First-principles data

formula	case	functional	remark	height of Ir above the clean surface's top atoms [Å]	displacement of Ir from the lattice site [Å]	distance from Ir to the nearest Si [Å]	distance from Ir to the nearest Ti [Å]	Bader charge of Ir [e]	largest displacement of a host atom [Å]
C49-TiSi2(021), Si-terminated, with one top-plane Si replaced by Ir	a < c < b setting	rev-vdW-DF2	the real surface would probably be partly covered by its own adatoms	0.01	0.79	2.41	2.46	-1.19	0.18